Compound  Space group  Functional  Remark  Hole effective mass (harmonic mean over directions) [m0]
Li4NbO12Ta3  Im-3m, no. 229  r²SCAN  doubtful  1.621
In2SiGeO7  P21  GGA-PBEsol  doubtful  1.769
AuClI2Na4  P2/m, no. 10  mTASK  doubtful  1.064
Ga3InS2Se4  P1, no. 1  r²SCAN  doubtful  1.204
KNa2CdH5  Immm  r²SCAN  -  0.506
AlH5Na2  P4/mmm, no. 123  LDA  -  0.802
Ca2MgO3  P-3m1  r²SCAN  -  0.935
Al2As6Ga5P  R3m, no. 160  LDA  -  0.120